{"compound": "Li/Hf co-substituted wurtzite AlN with cation-site fractions of 4.17% Li and 8.33% Hf", "system": "stress-free, Al42Hf4Li2N48 SQS supercell, one configuration", "method": "r²SCAN+rVV10", "density (ρ) [g/cm^3]": 4.077, "effective polar phonon frequency (⊥ c) [cm⁻¹]": 648, "effective polar-mode frequency along the c-axis [cm⁻¹]": 565}
{"compound": "c-Si (Fd-3m) at a substitutional Ga doping level of 9.2×10²⁰ cm⁻³ (atomic fraction 1.85%)", "system": "non-SOC calculation, ordered array of neutral impurities, host at its undoped r2SCAN lattice constants", "method": "TASK on r²SCAN geometries", "remark": "not checked against measurements", "v_doped/v_undoped (band velocity at the Fermi surface, supercell folding corrected)": 0.99, "Bloch character of the unfolded band at the Fermi energy [%]": 88, "Ga character of the band at the Fermi surface [%]": 8.0, "site-projected band weight at the Fermi surface (replaced atom, before doping) [%]": 1.9}
{"compound": "bulk SiGe (F-43m) in which 3.12% of the germanium sites are occupied by boron (impurity density 7.3×10²⁰ cm⁻³)", "system": "ordered alloy, periodic dopants in charge state q = 0, undoped lattice parameters from r2SCAN, w/o SOC", "method": "LAK on r²SCAN geometries", "remark": "not checked against measurements", "rms hole–defect scattering matrix element of the dopant multiplied by supercell volume Ω, for q = 0.57 Å⁻¹ at 0.34 eV from the valence band maximum [eV Å³]": 42}
{"compound": "RuAl", "space_group": "Pm-3m, #221", "system": "unsupported (100) film with a thickness of 1.04 nm, made, 7-atomic-layer slab, Al termination on both surfaces, ordered N overlayer adsorbed on the upper one at a coverage of 5.6 atoms/nm², 300 K, current ∥ [011]", "method": "RPBE on rescaled r²SCAN geometries", "remark": "not checked against measurements", "Sharvin conductance per unit width [G₀/nm]": 7.38, "conductance per unit cross-section in the ballistic limit [×10¹⁵ S/m²]": 0.541, "ballistic conductance per unit area normalised by its bulk value": 0.408, "σ/σ_bulk (same constant τ)": 0.437, "ballistic conductance normalised by that of the bare film for the same transport direction": 0.750}
{"compound": "O_Cl in free-standing monolayer β-ZrNCl", "method": "HSE", "remark": "a charge is only barely stable", "thermodynamically stable charge state with the Fermi level at mid-gap [e]": -1, "most positive stable charge state [e]": 2, "minimum stable defect charge q_min [e]": -1}
{"compound": "RuCl2(CO) on O/Ru(0001) at an O precoverage of 9.8 atoms/nm²", "system": "1.02 nm² of surface per periodic cell", "method": "rev-vdW-DF2", "remark": "this method missed its lab check on clean surfaces; the layer rearranges into a higher form than its reference, and a lower one may exist", "reaction energy of formation from solid ruthenium and the gases CH4, H2O, HCl and H2 [eV]": 1.07}
{"compound": "InGaZnO4", "space_group": "P2/m", "system": "Si on Ga's site next to a vacancy of Zn, Ga and Zn ordered in rows, charge -1, C1 symmetry", "method": "r²SCAN", "mean separation of the defect's silicon atom from 4 neighbouring oxygen atoms [angstrom]": 1.653, "total spin moment m_spin [μB]": 0}
{"compound": "bare (111)-oriented gold surface", "system": "ordered monolayer of the carboxylic acid C5H10O2 (R-COOH → RCOO* + ½ H2, R = butyl), molecules packed at 3.92 per nm², 2 to a cell", "method": "rev-vdW-DF2", "remark": "not checked against measurements; without the herringbone reconstruction", "energy of reaction per attached molecule starting from the unfunctionalised substrate and the gas (negative if downhill) [eV]": -0.05, "monolayer formation energy per unit area from the uncoated surface and the gas (negative if favourable) [eV/nm²]": -0.2, "work function of the unfunctionalized surface [eV]": 5.50}
{"compound": "tetragonal ZrO2", "system": "substitutional Sb on the Zr site (Sb(Zr)), atoms exchanged with reservoirs of the pure elements", "method": "r²SCAN with HSE06 band edges", "remark": "not checked against measurements", "defect formation energy at mid-gap [eV]": 7.02, "equilibrium charge state for a mid-gap Fermi level [e]": 1}
{"compound": "Ru at the Σ27(115)[1-10] STGB in fcc Cu", "system": "1 solute atom per 1.00 nm²", "method": "r²SCAN", "remark": "this method missed its lab check", "E_seg,min (from a bulk Cu substitutional site, negative if bound) [eV]": -0.19}
{"compound": "an adlayer of CH3O on Mo/Si-terminated tetragonal MoSi2(110)", "system": "1.25 nm² cell", "method": "RPBE//rev-vdW-DF2", "remark": "not checked against measurements; the surface itself rearranges; may be far too high, as forms that rebuild the surface were set aside", "mean formation energy per adsorbate at 12.0 per nm², referenced to CH4(g), H2O(g) and H2(g) [eV]": 2.07}
{"compound": "β-Ga2O3", "system": "Ga vacancy (V(Ga)), Ga sublattice position coordinated by 4 O atoms, mean separation 1.84 Å, total spin magnetization 1 μB (charge state -2), 0 μB (charge state -3), metastable state of the -3 defect", "method": "DD-r²SCAN", "remark": "one charge is never the lowest (negative U); an unsure charge correction; the host also self-traps holes; such values missed their lab check", "vertical emission energy for radiative hole capture at charge state -3 [eV]": 1.87, "vertical valence-band-to-defect transition energy, initial charge -2 [eV]": 4.59}
{"compound": "OH-terminated amorphous TiO2 (4.1 OH nm⁻²)", "system": "reaction OH* + aniline → NHPh* + H2O, cell footprint 1.46 nm²", "method": "r²SCAN+rVV10", "remark": "one patch of a glass that a learned potential made", "dTS(H–O) of the bond formed in the reaction [angstrom]": 1.20, "dTS(Ti–N) of the bond formed in the reaction [angstrom]": 2.13, "dTS(N–H) of the bond cleaved in the reaction [angstrom]": 1.33, "dTS(Ti–O) of the bond cleaved in the reaction [angstrom]": 2.11, "lower bound on ν_imag of the transition state [cm⁻¹]": 1159, "ΔE_ZPE of the transition state with respect to the isolated reactants [eV]": -0.06}
{"compound": "pair of neutral Na and Pt atoms in vacuum", "system": "lowest state identified, spin-unrestricted SCF", "method": "scalar-relativistic r²SCAN", "N↑ − N↓ at 0.6 Å separation": 1, "N↑ − N↓ at 0.7 Å separation": 5, "N↑ − N↓ at 0.9 Å separation": 1, "N↑ − N↓ at 1 Å separation": 1, "N↑ − N↓ at 1.1 Å separation": 1, "N↑ − N↓ at 1.2 Å separation": 1}
{"compound": "reaction Rh(acac)(cod)* → Rh(cyclo[CH2CH2CHCHCH2CHCHCH])(acac)* + H* on Rh(111) precovered with 3.8 NH per nm²", "system": "1.57 nm² cell, acac: acetylacetonate, cod: 1,5-cyclooctadiene", "method": "harmonic transition-state theory on optB88-vdW//rev-vdW-DF2", "remark": "the same calculation in rev-vdW-DF2 missed its lab check on clean surfaces' barriers; may be too fast, as any rise to the separated fragments isn't counted", "log10 of the forward rate constant in s⁻¹ at 200 °C": 3.2, "log10 of the forward rate constant in s⁻¹ at 300 °C": 4.9, "log10 of the forward rate constant in s⁻¹ at 400 °C": 6.1}
{"compound": "B2 PdCu", "space_group": "Pm-3m, #221", "method": "r²SCAN + spin-orbit coupling", "remark": "not checked against measurements", "ρ₀λ product (constant mean free path approximation) [×10⁻¹⁶ Ω m²]": 10.0}
{"compound": "adsorbed WI3 on W(110)", "method": "r²SCAN+rVV10//rev-vdW-DF2", "remark": "the same calculation in rev-vdW-DF2 missed its lab check on binding energies; a bond is so stretched that an adsorbate may be little more than its pieces; some starts fell apart, so it may be short-lived", "adsorption Gibbs free energy ΔG_ads(T, p) at T = 200 °C and p = 10 Pa, harmonic approximation [eV]": -6.20, "adsorption Gibbs free energy ΔG_ads(T, p) at T = 300 °C and p = 10 Pa, harmonic approximation [eV]": -5.90, "adsorption Gibbs free energy ΔG_ads(T, p) at T = 400 °C and p = 10 Pa, harmonic approximation [eV]": -5.60}
{"compound": "TaP", "space_group": "I4_1md, #109", "system": "free-standing [100] nanowire (d = 1.2 nm), longitudinal transport at 300 K, one 24-atom Ta12P12 unit per period", "method": "PBEsol on rescaled r²SCAN geometries", "remark": "not checked against measurements; functionals differ widely on its moments; another spin state competes; the k-mesh may miscount a channel", "ballistic conductance G with a rigid -0.2 eV shift of the Fermi level [G₀]": 4.63, "ballistic conductance G with a rigid -0.1 eV shift of the Fermi level [G₀]": 5.19, "ballistic conductance G with a rigid +0.1 eV shift of the Fermi level [G₀]": 5.69, "ballistic conductance G with a rigid +0.2 eV shift of the Fermi level [G₀]": 5.61}
{"compound": "electron-induced loss of a singly charged hydrogen cation from gas-phase SiH2ClI leaving neutral SiHClI and 2 free electrons", "method": "CCSD(T)//ωB97X-D3(BJ)", "remark": "not checked against measurements", "thermochemical threshold at 0 K [eV]": 17.40}
{"compound": "the gas-phase dissociation Ru(allyl) → Ru + allyl", "method": "r²SCAN-D4//ωB97X-D3(BJ)", "remark": "not checked against measurements; an atom's spin-orbit lowering may be too small", "ΔE_diss(0 K) [eV]": 2.66}
{"compound": "gas-phase dissociative electron attachment e⁻ + Ga(MeCp) → Ga + MeCp⁻", "method": "PBE0-D3(BJ)//ωB97X-D3(BJ)", "remark": "not checked against measurements", "thermochemical threshold at 0 K [eV]": 1.93}
{"compound": "gaseous Ir(SiH3)2Cl(CO)3", "method": "ωB97X-D3(BJ)", "total dipole moment [D]": 3.19}
{"compound": "Al adatom on Ag(111)", "method": "r²SCAN+rVV10", "remark": "this method missed its lab check on barriers", "minimum activation energy for surface diffusion by hopping [eV]": 0.065}
{"compound": "near-interfacial nitrogen vacancy in the Al2O3/GaN(0001) system", "system": "6.1 Å into the GaN from interface 2, the N face, (000-1), of GaN against Al2O3, at a site bonded to 4 Ga, Fermi level at the VBM of GaN, against N2 molecules", "method": "HSE", "remark": "one site in one model; not converged with the cell's size; not checked against measurements", "formation energy (q = +3) [eV]": -0.27}